compound; symmetry; theory; formation energy from the elements [eV atom⁻¹]
Ba5Sr4Mg; P4/mmm; PBEsol; 0.0